First-principles data

Within LDA, Mg+Zr co-substituted GaN in the zinc blende structure (cation site fractions: Mg 12.5%, Zr 12.5%) (stress-free, one quasi-random Ga36Mg6Zr6N48 cell) (remark: not checked against measurements) is found to have an energy relative to the wurtzite phase of 15.8 meV per formula unit.

An O atom (bonded to 2 In and 1 Ga at 1.85 to 2.21 Å) in a-InGaZnO4 cooled at a rate of 3 × 10¹² K/s (defect-free, quenched sample 8) was studied in HSE06 on r2SCAN geometries (remark: such values missed their lab check; a learned potential made the glass), where its quadrupole coupling C_Q of ¹⁷O equals 5.89 MHz.

Within rev-vdW-DF2//r2SCAN+rVV10, initially bare diamond(100), with symmetric dimers (2×1), after adsorbing 1.0 O per nm² (1.01 nm² cell) (remark: r2SCAN+rVV10 missed its lab check on level shifts; r2SCAN+rVV10's magnetism here may be an artefact) is found to have a shift of the vacuum level from the unmodified surface (against the potential deep in the slab) of 0.11 eV.

Within RPBE, interstitial O in Cu (space group Fm-3m) (remark: not checked against measurements) is found to have a formation energy relative to that of O's most stable site of 0.00 eV.

Within PBEsol on HSE06 geometries, substitutional Sb on the Hf site (Sb_Hf) in ordered Hf0.5Zr0.5O2 (space group Pc) (polar orthorhombic phase, Hf and Zr in alternate (001) planes, charge -2, spin 1/2, about C1 symmetry, nucleus: O with 2 Zr at 2.11 to 2.16 Å, 1 Hf at 2.19 Å and 1 Sb at 2.36 Å, 5.43 Å from the atom with the most spin) (remark: this charge is never the stable one; a lower, rearranged state exists) is found to have an isotropic ¹⁷O hyperfine coupling a of -9.01 MHz, an axial ¹⁷O hyperfine coupling b (A∥ = a + 2b) of -0.53 MHz, a quadrupole coupling eQVzz/h of ¹⁷O of -0.66 MHz and a net spin on the atom (in its Voronoi cell) of 0.007 electrons.

gaseous V(OH)2 (name: dihydroxovanadium) was studied in PBE0-D3(BJ)//ωB97X-D3(BJ) (remark: not checked against measurements), where its vertical ionization energy equals 7.81 eV, its adiabatic ionization energy equals 7.60 eV and its vertical electron affinity equals 0.08 eV.

gaseous SiF3(OPh) was studied in PBE0-D3(BJ), where its Si-F distance (centre to ligand) equals 1.570 Å, its Si-O distance (centre to ligand) equals 1.603 Å, its intrinsic atomic orbital charge on the central Si equals 2.08 e and its Bader charge on the central Si equals 3.33 e.

Ru(PhEt)(chd) adsorbed on Ru(10-15) (PhEt: ethylbenzene, chd: 1,3-cyclohexadiene) was studied in RPBE//rev-vdW-DF2 (remark: the same calculation in rev-vdW-DF2 missed its lab check on binding energies; a bond is so stretched that an adsorbate may be little more than its pieces; some starts fell apart, so it may be short-lived), where its harmonic free energy of adsorption at 10 Pa (200 °C) equals -1.04 eV, its harmonic free energy of adsorption at 10 Pa (300 °C) equals -0.74 eV and its harmonic free energy of adsorption at 10 Pa (400 °C) equals -0.43 eV.

Within HSE06 on r2SCAN geometries, an O atom (bonded to 2 Ga and 2 Zn; 3.80 Å from the defect) at an O vacancy holding one H (charge -1; as H on metal; the missing O was bonded to 1 Ga and 2 Zn; nearest metals Zn at 2.0 Å, Zn at 2.0 Å, Ga at 2.1 Å, In at 2.6 Å and Ga at 3.3 Å) in amorphous mixed oxide of indium, gallium and zinc in the atomic proportions 5:1:3 (remark: such values missed their lab check; a learned potential made the glass; metals trap two of the electrons, and in HSE06 such forms are almost never as stable as charge +1) is found to have a quadrupole coupling C_Q of ¹⁷O of 3.40 MHz.

The etch step (*O)3Si(NH2) + H2O(g) → (*O)2Si(NH2)(OH) + *OH (H2O breaking the Si-O back bond) on low-cristobalite SiO2(101) carrying 4.9 single silanol (≡Si–OH) sites per nm² (1.63 nm² cell) was studied in r2SCAN+rVV10, where its highest occupied level of the slab (before the step, relative to vacuum) equals -7.46 eV, its lowest unoccupied level of the slab (before the step, relative to vacuum) equals -1.41 eV and its change in the cell's outward dipole (at the transition state, from the surface before the step) equals -0.05 e Å.

wurtzite Al0.83Sc0.17N with 8.33% Gd on the cation sublattice (stress-free, one quasi-random Al36Sc8Gd4N48 cell, single domain) was studied in r2SCAN (remark: not checked against measurements), where its elastic constant C11 equals 305 GPa, its elastic constant C12 equals 144 GPa, its elastic constant C13 equals 122 GPa, its elastic constant C33 equals 255 GPa and its elastic constant C44 equals 96 GPa.

the reaction Nb(CH3O)5(g) + 8 SiH2I2(g) → NbSi2(s) + 5 SiI3OCH3(g) + SiH3I(g) + 13/2 H2(g) was studied in CCSD(T) with measured sublimation enthalpies and rev-vdW-DF2's formation energy of the solid, where its reaction enthalpy at 298 K equals -4.51 eV.

SiMe4 adsorbed on hydroxylated monoclinic HfO2(-111), with 2.3 terminal OH, 2.3 bridging OH and 2.3 H2O per nm² (coverage 0.76 per nm², intact) was studied in r2SCAN+rVV10 (remark: not checked against measurements), where its adsorption energy (negative if bound) equals -0.55 eV.

Within RPBE-D3//r2SCAN+rVV10, Hf(NEtMe)4 adsorbed on hydroxylated hexagonal La2O3(0001), with 10.0 OH per nm² (coverage 0.83 per nm², intact) (remark: not checked against measurements; one of several forms of this termination; the surface is metastable, as it has a lower form; a bond of the surface opens) is found to have an adsorption energy (negative if bound) of -1.78 eV.

tantalum at the Σ5 (210)[001] symmetric tilt grain boundary in fcc rhodium (substituting for Rh 3.6 Å from the boundary plane, one solute atom per 0.81 nm²) was studied in r2SCAN (remark: this method missed its lab check), where its segregation energy from a substitutional site in bulk Rh (negative if bound) equals 0.08 eV.

Within PBE0-D3(BJ)/SMD//B3LYP-D4, the aqueous cleavage of the Si-Si bond of Si(OH)3-SiH2CH3 (a cluster model of carbon-doped silicon) by OH⁻ (3 further explicit waters, etchant at 1 mol/L, an alternative to the lowest path found, associative path) (remark: this method missed its lab check) is found to have a Gibbs energy barrier at 25 °C (largest rise from the reactants or any minimum reached first) of 57.0 kJ/mol.